DFT results

bare monoclinic HfO2(-111), N atom (bonded to 2 C and Si) of intact adsorbed SiH(NMe2)3, coverage 0.76 per nm²
functional: PBEsol ΔSCF on r²SCAN+rVV10 geometries
remark: not checked against measurements
ΔEB(N 1s) relative to gas-phase 3DMAS (N bound to 2 C and Si): -0.36 eV

(101)-oriented α-cristobalite SiO2 with a single-silanol surface concentration of 4.9 × 10¹⁴ cm⁻², N atom (in C4H11N2Sb; bonded to 2 C and Sb; accepting an H bond from O) of the adsorbed product of the step O-Sb(NMe2)2* + H → O-Sb(NMe2)(NMeCH2)* + H2 (earlier: Sb(NMe2)3 binds at O-H and loses NMe2 as HNMe2), surface concentration Γ = 0.61 nm⁻²
functional: PBEsol ΔSCF on r²SCAN+rVV10 geometries
remark: not checked against measurements; the product may have lower forms; less sure, as electrons probably drifted into a level that the hole pulls down
core-level N 1s binding-energy shift (relative to N bonded to 2 C and Sb in gaseous Sb(NMe2)3): 0.81 eV

2H-AlN, Zr–Ca defect pair (Zr_Al–Ca_Al), charge 0, atom: N with 2 Al at 1.85 Å, 1 Zr at 2.00 Å and 1 Ca at 2.23 Å, 2.0 Å from the defect
functional: PBEsol ΔSCF on r²SCAN geometries
remark: such values missed their lab check
N 1s binding energy shift with respect to the pristine bulk: -0.47 eV

beta-N4Si3, Mg–Mg defect pair (Mg_Si–Mg_Si), charge -2, atom: N with 2 Si at 1.62 to 1.65 Å and 1 Mg at 1.93 Å, 1.9 Å from the defect
functional: PBEsol ΔSCF on r²SCAN geometries
remark: such values missed their lab check
N 1s BE shift referenced to the same crystallographic site in the pristine host: -2.46 eV
N 1s BE shift referenced to the mean over N sites in the pristine host: -2.37 eV